Calculated properties

- MgV2Rh3 (P4/mmm), (101) surface, 10.9 Å film: optB88-vdW vacuum work function 4.5 eV
- Sc-Zr-Rh compound ScZr5Rh6 (Cmmm), (010) facet, 13.8-Å-thick slab: DFT-PBEsol vacuum work function 4.0 eV
- La3PtTe2 (I4/mmm), (100) surface, 8.9 Å film: rev-vdW-DF2 vacuum work function 3.3 eV
- Cr-Ru compound CrRu2 (Pnma), (100) facet, 7.7-Å-thick slab: DFT (LDA) vacuum work function 4.5 eV
- Ti-Al compound TiAl (I4_1/amd), (001) facet, 8.7-Å-thick slab: DFT-r2SCAN vacuum work function 4.1 eV
- Rh-Sn compound Rh3Sn4, (100) slab, ~12 Å thick, outermost Rh replaced by Ni: WC vacuum work function 3.8 eV
- Ba5CaMg4 (P4/mmm), (101) surface, 8.4 Å film: DFT-HSE06 vacuum work function 2.5 eV
- Mo5Pt4 (I4/mmm), (110) surface, 17.7 Å film: DFT-r2SCAN vacuum work function 4.5 eV
- TiRu2Si, (110) film, about 15 Å thick, with Ge for the outermost Si: DFT-HSE06 vacuum work function 4.2 eV
- Sr-Pt-In compound SrPt2In2 (C2/m), (010) facet, 8.8-Å-thick slab: WC vacuum work function 3.8 eV
- Pb3Sn2Se5 (lead tin selenide) (Immm), (001) facet, 10.7-Å-thick slab: DFT-PBEsol vacuum work function 4.7 eV
- Ru-Co-Ni-Al compound Ru3Co3Ni2Al4 (P2/m), (100) facet, 12.1-Å-thick slab: DFT-PBEsol vacuum work function 4.8 eV